DFT results

Task: estimate the DFT-PBEsol result for La1 Nb1 O4 [Cmc21].
Answer: average electronic part of the relative permittivity 5.542 and direction-averaged n(0) 2.354
In the lab, La1 Nb1 O4 (fergusonite, C2/c) shows a refractive index of 2.187 (single crystal, greatest principal value).

Q: What does DFT-PBEsol give for Ag2 Sr1 Te2 [P-3m1] (remark: doubtful)?
A: The average electronic part of the relative permittivity is 9.747 and the direction-averaged n(0) is 3.122.

Task: estimate the DFT-PBEsol result for La4Se3O4 [Amm2] (-1.6% biaxial strain in the (010) plane) (remark: doubtful: the k-mesh, or the interpolation on it, may be too coarse).
Answer: average electronic part of the relative permittivity 11.64

Task: estimate the DFT-PBEsol result for Cd1 Pb4 S5 [I4] (remark: doubtful).
Answer: average electronic part of the relative permittivity 15.48 and direction-averaged n(0) 3.935

Q: What does DFT-PBEsol give for Ge1 O12 Si2 Sn1 Sr4 [P1]?
A: The average electronic part of the relative permittivity is 3.238 and the direction-averaged n(0) is 1.800.

Q: What does DFT (r2SCAN) give for Cd4 In2 S8 Zn1 [I-4m2]?
A: The average electronic part of the relative permittivity is 5.508 and the direction-averaged n(0) is 2.347.

Task: estimate the EV93 result for Cd1 Na1 Rb1 Te2 [I-4m2].
Answer: average electronic part of the relative permittivity 5.347 and direction-averaged n(0) 2.312

Task: estimate the DFT-PBEsol result for Al3 As6 Ga1 In2 [P31m] (remark: doubtful).
Answer: average electronic part of the relative permittivity 11.42 and direction-averaged n(0) 3.379